Calculated properties

formula & space group & case & method & remark & result \\
\hline
ZrAu2Ga & Fm-3m & - & rev-vdW-DF2 & - & heat of formation -0.47 eV/atom \\
TaNb$_{4}$Mo & Cmmm & -2% uniaxial strain along [100] & DFT-PBEsol & without LO-TO splitting & top zone-centre optical mode 242 1/cm \\
ScIn$_{2}$N$_{3}$ & Cmc2$_{1}$ & - & PET-OMAD-S+D3(BJ) (machine-learned potential) & - & lowest optical-branch frequency at the BZ center (negative for an imaginary mode) 64.68 1/cm; orientation-averaged phonon thermal conductivity at 300 K 37.77 W/m·K; average κ$_{L}$ at 300 K (isotopically pure) 37.93 W/m·K \\
Li$_{3}$CuCl$_{4}$ & I$\bar{4}$2m & - & PET-OMat-S (machine-learned potential) & - & B$_{0}$ 29 GPa \\